Calculated properties

Task: estimate the scalar-relativistic r²SCAN result for a neutral Ti atom interacting with a neutral Co atom in vacuum (unrestricted formalism, lowest electronic state obtained).
Answer: expectation value of S² (0.2 Å apart) 8.77, expectation value of S² (0.25 Å apart) 0.75, expectation value of S² (0.3 Å apart) 0.76, expectation value of S² (0.35 Å apart) 0.76, expectation value of S² (0.4 Å apart) 0.76 and expectation value of S² (0.45 Å apart) 3.75

Q: What does scalar-relativistic r²SCAN give for a neutral Mn atom interacting with a neutral Rh atom in vacuum (unrestricted formalism, lowest electronic state obtained)?
A: The expectation value of S² (1.2 Å apart) is 2.01, the expectation value of S² (1.3 Å apart) is 2.01, the expectation value of S² (1.4 Å apart) is 2.02, the expectation value of S² (1.5 Å apart) is 6.18, the expectation value of S² (1.6 Å apart) is 6.16 and the expectation value of S² (1.8 Å apart) is 6.27.

Task: estimate the scalar-relativistic r²SCAN result for a neutral N atom interacting with a neutral Bi atom in vacuum (unrestricted formalism, lowest electronic state obtained).
Answer: expectation value of S² (0.2 Å apart) 2.01, expectation value of S² (0.25 Å apart) 2.02, expectation value of S² (0.3 Å apart) 2.01, expectation value of S² (0.35 Å apart) 2.01, expectation value of S² (0.4 Å apart) 2.01 and expectation value of S² (0.45 Å apart) 2.01

Task: estimate the scalar-relativistic r²SCAN result for an isolated pair of neutral Si and Ni atoms (lowest electronic state found, spin-unrestricted).
Answer: expectation value of S² (1.1 Å apart) 2.01, expectation value of S² (1.2 Å apart) 2.01, expectation value of S² (1.3 Å apart) 2.01, expectation value of S² (1.4 Å apart) 0.00, expectation value of S² (1.5 Å apart) 0.00 and expectation value of S² (1.6 Å apart) 0.00